First-principles data

AuAl2 in #225, substitutional Ni on the Au site (Ni_Au)
functional: PBEsol on r²SCAN geometries
remark: not checked against measurements
solution energy of Ni relative to bulk Ni and bulk Au: -0.04 eV